Zr$_{3}$HfO$_{8}$ (Pmm2, orthorhombic), -0.8% (100) biaxial strain | r2SCAN | computed bandgap: 4.64 eV
Al$_{3}$As$_{2}$Sb (P3m1, trigonal), +0.5% (10-10) biaxial strain | r2SCAN | harmonic mean of the directional hole effective masses: 0.259 m₀ | strain-induced change in total energy: 0.545 meV per atom | ⟨σ$_{∥}$⟩ (tension positive): 0.693 GPa
WO3 (Pm-3m), -3% biaxial strain in the (110) plane, other dimensions held | PBEsol | lowest q = 0 optical phonon frequency ν$_{opt}$ (minus sign if imaginary): -257.9 1/cm
Fe$_{3}$Eu$_{4}$B$_{6}$ (R-3m, rhombohedral) | PBE+U | highest spin magnetic moment among all atomic sites: 6.770 μB
MnAuNiIn (F-43m), +1.12% shear strain between [110] and [001] | PBEsol | D(E) averaged from about 0.2 eV below to about 0.2 eV above E$_{F}$: 0.570 states/eV per atom | mean Fermi speed: 5.762 10⁵ m/s | spin polarization near the Fermi level: -29.59 % | highest spin magnetic moment among all atomic sites: 3.687 μB | strain-induced change in total energy: 0.327 meV per atom | σ$_{shear}$: 0.590 GPa
PdNi3SiGe3 (Pm) | SevenNet-0 (machine-learned potential) | formation energy from the elements: -0.38 eV per atom
In2Ga2Bi3F3 (R3) | HSE06 | computed bandgap: 0.00 eV
Al$_{2}$ScYP$_{4}$ (R-3m, rhombohedral) | PBE | D(E) averaged from about 0.4 eV below to about 0.4 eV above E$_{F}$: 0.221 states/eV per atom